Compound & Symmetry & System & Method & Reflectance (589 nm) [%] & n(589 nm) & 589 nm extinction coefficient & n(193 nm) & 193 nm extinction coefficient \\
\hline
Ag2SnSTe2 & Cmc21 & - & GGA-PBEsol & 28.65 & 3.011 & 0.890 & 1.523 & 1.929 \\
PdPtNi$_{3}$GeSi$_{3}$ & Pm & - & GGA-PBEsol & 58.70 & 2.953 & 3.602 & 1.802 & 2.386 \\
ZrTiPd$_{2}$Cu$_{2}$Al$_{2}$ & P-4m2 & - & r²SCAN & 46.53 & 2.927 & 2.545 & 1.402 & 2.551 \\
SrAu$_{4}$In & F-43m & - & BEEF-vdW & 63.77 & 1.832 & 3.494 & 1.382 & 1.543 \\
Ba$_{2}$PbPdO$_{4}$ & I4/mmm & - & r²SCAN & 37.79 & 3.618 & 1.391 & 1.774 & 0.907 \\
stannite Cu$_{2}$HgGeTe$_{4}$ & I-42m & - & GGA-PBEsol & 34.06 & 3.298 & 1.238 & 1.416 & 2.093 \\
Pt$_{4}$Bi$_{3}$SbAs$_{4}$ & R3 & - & GGA-PBEsol & 59.20 & 4.481 & 3.727 & 1.319 & 2.297 \\
GeSiN$_{2}$O & Cc & Ga atom occupying a Si lattice site (GaSi), 25% Ga-doped & SCAN & 7.939 & 1.776 & 0.100 & 2.334 & 0.510 \\
galena (lead sulphide) & Fm-3m & Tl atom occupying a Pb lattice site (TlPb), on 1 of 16 sublattice sites & MS1 & 44.12 & 4.777 & 0.905 & 0.868 & 1.602 \\
copper(I) tetrathiophosphate & I-42m & Ge atom occupying a P lattice site (GeP), on 1 of 4 sublattice sites & GGA-PBEsol & 30.59 & 3.264 & 0.794 & 2.320 & 1.696 \\
Hf$_{3}$TiP$_{5}$ & Cm & - & GGA-PBEsol & 43.56 & 3.282 & 2.219 & 1.676 & 2.248 \\
MoVPtWSe$_{8}$ & P2 & - & r2SCAN+rVV10 & 38.39 & 3.354 & 1.679 & 1.589 & 1.847 \\